1. orthorhombic CoGaSn (Pnma, No. 62): r²SCAN bulk modulus B 96 GPa
2. tetragonal AcVO4 (I41/amd, No. 141): r2SCAN+U shear modulus μ 29 GPa, elastic modulus 79 GPa
3. tetragonal Ti4MoC4 (I4/m, No. 87): r²SCAN density 5.54 g cm⁻³, E_compound − E_competing phases 66 meV atom⁻¹, atomization energy per atom 6.90 eV atom⁻¹, DOS(EF) 0.41 per eV per atom
4. Ti2Si (I4/mcm), (101) surface: r²SCAN work function φ 3.57 eV
5. AgCd2AlTe4 (I-42m): G₀W₀@HSE06 lowest direct HSE06+G0W0 bandgap 2.18 eV, minimum direct gap minus fundamental gap (G0W0 on HSE06) 0.00 eV
6. SrP (P-62m), (10-11) surface: r2SCAN+rVV10 (remark: may be polar) surface energy per unit area 0.94 J/m^2
7. orthorhombic Ti3ZnN (Cmcm, No. 63), compare: mixture: PBEsol against the same mixture relaxed again ΔE vs. competing-phase mixture (PBEsol) -32 meV atom⁻¹
8. Mg3BiSb (P3m1): the RPA on a reaction (on r2SCAN's orbitals, with some energies from r2SCAN) (remark: with the correction of another form of a product) ΔE_RPA for release of Mg(s) 0.55 eV per Mg atom
9. monoclinic LiBaBO3 (P21/c, No. 14), (10-1) face: r²SCAN surface energy per unit area 0.44 J/m^2
10. tetragonal Ti2VIn (P4/mmm, No. 123): PBEsol volume per atom 16.6 Å³/atom
11. monoclinic LiCaFeN2 (C2/m, No. 12): r²SCAN volume per atom 13.7 Å³/atom
12. Cu2SiSe3 (Cc): derived from DFT (r2SCAN) band gap of the r2SCAN starting point for G0W0 0.68 eV